hexagonal ZnNbTi [P6_3/mmc, no. 194] by r2SCAN → mass density 7.06 g cm⁻³, decomposition energy (negative if stable) 57 meV atom⁻¹, atomization energy per atom 4.31 eV atom⁻¹, electronic density of states at the Fermi level N(E_F) 1.17 per eV per atom